Computed values

DFT-r2SCAN predicts that ordered HgS₀.₆Se₀.₄ (R3m) (remark: doubtful: it includes the strain energy of another functional's geometry) has a formation energy of -0.20 eV/atom.

RPBE predicts that Mo₂RuCoSi₂ (Pmmm) (remark: doubtful: it includes the strain energy of another functional's geometry) has a formation energy of -0.01 eV/atom.

revPBE predicts that TiPdNi₂Si₄ (Pm) (-1% biaxial strain in the (001) plane) has a volume of 13.9 Å³/atom.

DFT-PBE gives silver ferrite (R3̄m) (+3% uniaxial strain along [1-100]) a magnetic moment of 0.26 μB/atom.

DFT (LDA) gives zinc-blende boron phosphide (F4̄3m) a Poisson's ratio (Hill average) of 0.126, a Vickers hardness (empirical estimate) of 25.95 GPa, a longitudinal speed of sound in a polycrystal of 11.45 km/s, a transverse speed of sound in a polycrystal of 7.488 km/s and an elastic Debye temperature of 1088 K. Measurements on it find a Poisson's ratio of 0.19, a microindentation hardness of 37 GPa (sphalerite, low-temperature form) and a Debye temperature of 985 K.

DFT-PBE predicts that ordered CdS₀.₅Se₀.₅ (P3m1) (+2% uniaxial strain along [0001]) (remark: without LO-TO splitting) has a highest zone-center phonon of 242 cm-1.

r²SCAN+rVV10 predicts that PbSi2CGe2 (P3m1) (-0.8% biaxial strain in the (0001) plane) has a density of states within about 0.2 eV of the Fermi level of 0.226 states/eV per atom, an energy relative to the unstrained cell of 1.436 meV/atom and a mean in-plane stress, positive in tension of -1.552 GPa.

DFT-PBEsol predicts that NbTi₃Si₂Ge₂ (Pmmm) (+2.25% uniaxial strain along [010], other dimensions held) has an energy relative to the unstrained cell of 3.199 meV/atom and a uniaxial stress, positive in tension of 3.709 GPa.